DFT results

Al₄Au₄TiZr₃ (C2/m, No. 12) by DFT-r2SCAN (remark: doubtful: the cell and its end members may not have kept one structure) -> energy relative to the composition-weighted average of TiAuAl and ZrAuAl in their P63/mmc forms 0.779 meV/atom
ZrTiAu2Al2 (C2/m) by DFT-r2SCAN (remark: doubtful: the cell and its end members may not have kept one structure) -> energy relative to the composition-weighted average of TiAuAl and ZrAuAl in their P63/mmc forms -0.769 meV/atom